First-principles data

Calculations on gaseous HfCp2(OH)2 (name: bis(cyclopentadienyl)dihydroxohafnium) with B2GP-PLYP-D3(BJ)//ωB97X-D3(BJ) (remark: not checked against measurements) yield a first vertical ionization energy of 8.27 eV and an adiabatic ionization energy of 7.75 eV. Calculations on the gas-phase ion-pair formation e⁻ + MoO2Et → MoO2⁻ + C2H5⁺ + e⁻ with B2GP-PLYP-D3(BJ)//ωB97X-D3(BJ) (remark: not checked against measurements) yield an E_th (thermochemical, 0 K) of 9.35 eV. Calculations on zinc blende GaN co-doped with 6.25% Zn and 2.08% Mo on the cation sites (fully relaxed, single Ga₄₄Zn₃MoN₄₈ SQS) with LDA (remark: not checked against measurements) yield an E − E_wz of -0.3 meV per formula unit. With r²SCAN, we obtain for interstitial H in amorphous InGaZnO4 of low density (5.53 g/cm³) (charge 0, with H bonded to Zn at 1.78 Å, In at 2.15 Å, and 2.10 Å from the nearest O) (remark: a learned potential made the glass) a net Bader charge of H of -0.17 e. Calculations on the reactant complex of the gas-phase ligand exchange RhF6 + Al(CH3)2Cl → RhClF5 + Al(CH3)2F (quartet) with ωB97X-D3(BJ) yield a ΔS with respect to the free reactants at 298 K and 1 bar of -144.0 J/(mol K), a F–Al bond length (additional bond between the reactants) of 1.89 Å, a Mayer bond order of the extra fluorine–aluminum bond connecting the two reactant fragments of 0.49, an overall charge on the first reactant's atoms by Hirshfeld (stockholder) partitioning of -0.17 e and a spin density summed over the first reactant's atoms of 2.01. Calculations on the reaction O-WCl4* + AlMe3 → O-WMeCl3* + AlMe2Cl (ligand swap with a co-reactant; following O-H* + WCl5 → O-WCl4* + HCl; the grafted W is bonded to one O and one OH of the surface) on α-cristobalite SiO2(101) with 4.9 single silanols per nm² (1.63 nm² cell) with rev-vdW-DF2//r2SCAN+rVV10 (remark: not checked against measurements) yield an adsorption energy prior to reaction, negative for binding of -0.90 eV, a net reaction energy including product desorption, from separated reactants to separated products of -0.57 eV, a reaction energy from separated reactants to separated products, best site found of -0.61 eV, a reaction energy ΔE, separated reactants → adsorbed products (before desorption) of -1.70 eV and a desorption energy of the gaseous product of 1.13 eV. Calculations on Al(CH₃CH(CH₂)CH₃)2I* → Al(CH₃CH(CH₂)CH₃)2* + I* on the Al-terminated Al₃Ta(110) surface with rev-vdW-DF2 (remark: this method puts whole depositions too far uphill) yield an energy of reaction with all species adsorbed separately of 0.07 eV. Calculations on an O vacancy (charge -2; 5.7 Å into the orthorhombic Hf0.5Zr0.5O2 from the interface; nearest its centre are Zr at 1.7 Å, Hf at 1.9 Å and Hf at 2.1 Å) in a stack of amorphous SiO₂ with an orthorhombic Hf₀.₅Zr₀.₅O₂(100) overlayer with PBEsol on HSE06 geometries (remark: atoms' shifts narrowly missed their lab check; one small model of the interface; the alloy is an ordered stand-in) yield a defect-induced O 1s BE shift in the initial-state approximation (one atom, 2.8 Å from the defect center) of -0.22 eV, an initial-state O 1s BE shift due to the defect for the atom with the lower of 2 distinct values 2.9 Å from its center of -0.33 eV, a defect-induced O 1s XPS binding energy shift in the initial-state approximation for the one atom of the higher-valued of 2 types located 2.9 Å from the center of the defect of -0.25 eV, a defect-induced Zr 3d BE shift in the initial-state approximation (one atom, 2.9 Å from the defect center) of -0.72 eV, an initial-state O 1s BE shift due to the defect for the atom with the lower of 2 distinct values 3.0 Å from its center of -0.24 eV and a defect-induced O 1s XPS binding energy shift in the initial-state approximation for the one atom of the higher-valued of 2 types located 3.0 Å from the center of the defect of -0.07 eV. Calculations on a cluster of 5 Pt atoms on TiN(111) where the next N layer is replaced in full by O (most stable cluster geometry obtained, surface reaction not included) with PBEsol (remark: the same calculation in r2SCAN+rVV10 missed its lab check; rests on an intact structure that is metastable against reacting with the surface; a cluster changed between flat and heaped in this method; an idealized termination; the flat form isn't level) yield an energy released per atom when isolated adatoms aggregate into the cluster (positive if exothermic) of 1.99 eV, a formation energy per atom relative to the bulk metal of 2.40 eV and a fragmentation energy into adsorbed clusters of 3 and 2 atoms of 3.34 eV. With r²SCAN, we obtain for interstitial Ta (Taᵢ) diffusion in germanium (path: the lowest for long-range travel, charge +1) (remark: this method missed its lab check) a ΔV_m (> 0 if the migration barrier rises under compression) of 16.2 Å³, a biaxial strain sensitivity of the activation energy for migration, (001) plane, tension positive, signed minimum over orientations of -116 meV/%, a strain derivative of the migration barrier for biaxial strain in the (001) plane (tensile positive), maximum over orientations of -84 meV/%, a min. dE_m/dε over orientations (uniaxial stress ∥ [110], tensile ε > 0) of -105 meV/% and a largest (most positive) strain coefficient of the migration energy among orientations, under uniaxial tension along [110] of -9 meV/%. Calculations on the gas-phase ion-pair formation e⁻ + Hf(iPr)Cl3 → Hf(iPr)Cl2⁺ (rearranged) + Cl⁻ + e⁻ with B2GP-PLYP-D3(BJ)//ωB97X-D3(BJ) (remark: not checked against measurements) yield an E_th (thermochemical, 0 K) of 8.52 eV. Calculations on a Si atom (bonded to 3 C at 1.88 to 1.97 Å and 1 Si at 2.44 Å; 1.9 Å from the defect's centre; 2.4 Å into the 4H-SiC from the interface) at a C vacancy (charge -2; 3.8 Å into the 4H-SiC from the interface) in a stack of SiO₂/4H-SiC(112̄0) interface with r2SCAN ΔSCF on HSE06 geometries (remark: atoms' shifts narrowly missed their lab check; one small model of the interface; the frozen core made Si's shifts 12% too large in test molecules) yield a shift in the silicon 2p core-electron binding energy from its mean inside the pristine 4H-SiC of -1.83 eV. With HSE06, we obtain for intralayer Ti interstitial in free-standing monolayer 2H-MoS₂ (remark: the same atoms are lower as another defect; such sites, shapes and spins missed their lab check) a μ_spin, net, at charge -1 of 1 Bohr magnetons, a d_NN(Ti–S), q = -1 of 2.27 Å, a Bader charge of the Ti atom in charge state -1 of 1.50 e, a μ_spin, net, at charge -2 of 0.0 Bohr magnetons, a d_NN(Ti–Mo), q = -2 of 2.20 Å and a Bader charge of the Ti atom in charge state -2 of 1.42 e. With LAK on r2SCAN geometries, we obtain for an O atom (bonded to 2 In and 1 Ga; to 3 In without the defect; 2.83 Å from the defect) at interstitial H (charge -1; as a hydroxyl; nearest metals In at 2.5 Å, In at 2.8 Å, In at 2.8 Å, Ga at 2.8 Å and Zn at 2.9 Å) in a-In–Ga–Zn–O with cation ratio In:Ga:Zn = 10:1:1 (remark: such values missed their lab check; a learned potential made the glass; it may ionize in a larger cell; metals trap two of the electrons, and in HSE06 such forms are almost never as stable as charge +1; includes a lasting rearrangement of the glass) a ¹⁷O quadrupolar coupling constant C_Q of 4.15 MHz. Calculations on a Zn interstitial (Znᵢ) in cubic diamond (carbon) (uncharged defects, concentration 1×10^20 cm^-3) with HSE06 (partly with r2SCAN force constants) + T-matrix and Boltzmann transport (remark: the same calculation in r2SCAN missed its lab check; from a small supercell, whose images affect the defect strongly) yield an average phonon-defect scattering rate at 4 THz due to force-constant changes only of 0.68 ns⁻¹, an average phonon-defect scattering rate at 6 THz due to force-constant changes only of 3.9 ns⁻¹, an average phonon-defect scattering rate at 8 THz due to force-constant changes only of 16 ns⁻¹, an average phonon-defect scattering rate at 12 THz due to force-constant changes only of 250 ns⁻¹, an average phonon-defect scattering rate at 16 THz due to force-constant changes only of 210 ns⁻¹ and an average phonon-defect scattering rate at 24 THz due to force-constant changes only of 150 ns⁻¹. With HSE06 (partly with r2SCAN force constants) + T-matrix and Boltzmann transport, we obtain for a N substitutional on As (NAs) in c-boron monoarsenide (uncharged defects, concentration 1×10^20 cm^-3) (remark: the same calculation in r2SCAN missed its lab check) a relative reduction in κ_ph (300 K) of 86 % and a thermal resistivity increment ΔW (300 K) of 3.6 m K/kW.